Simulation summary

* Fe4HfSi3 [P4/mmm], -3% biaxial strain in the (001) plane, other dimensions held: r2SCAN (remark: without LO-TO splitting) highest zone-center phonon 481 cm-1